Computed values

Within revPBE, wurtzite magnesium telluride ((0001) biaxial strain, ε_∥ = +1%, ε_⊥ = 0) is found to have a hole mass (harmonic mean over directions) of 0.424 m_e, an energy relative to the unstrained cell of 1.742 meV/atom and a mean in-plane stress, positive in tension of 0.723 GPa.

MgOSrTe [Cmcm] was studied in revPBE+D3(BJ), where its hole mass (harmonic mean over directions) equals 0.531 m_e.

Within PBEsol, Cd2HgMgTe4 [Cm] (+1.2% strain applied along the [001] axis) is found to have a hole mass (harmonic mean over directions) of 0.161 m_e, an energy relative to the unstrained cell of 0.535 meV/atom and a uniaxial stress, positive in tension of 0.461 GPa.

CuLaO6Ti2 [P4/mmm] was studied in revPBE (remark: doubtful), where its hole mass (harmonic mean over directions) equals 3.972 m_e.

Within LDA, Li2Nb2O7Sr [I4/mmm] (+1% strain applied along the [001] axis) is found to have a hole mass (harmonic mean over directions) of 1.691 m_e.

Within PBE+D3(BJ), WMo3Se8 [Imm2] is found to have a hole mass (harmonic mean over directions) of 0.927 m_e.

Within PBE, Ge4SeSnTe4 [Cm] (biaxially strained by +2% in the (010) plane) is found to have a hole mass (harmonic mean over directions) of 0.240 m_e.

Within revTPSS, GeO8Si2Ti [P3m1] (at the lattice parameters of ZrGeSi2O8) is found to have a hole mass (harmonic mean over directions) of 1.892 m_e.